We ran RPBE + Boltzmann transport on Li2AgSn (F-43m, #216) (remark: the same calculation in r2SCAN missed its lab check) and found that its phonon-limited electrical resistivity at 295 K is 10.8 uOhm cm, its phonon-limited electrical resistivity at 373 K is 13.9 uOhm cm and its phonon-limited electrical resistivity at 673 K is 25.7 uOhm cm.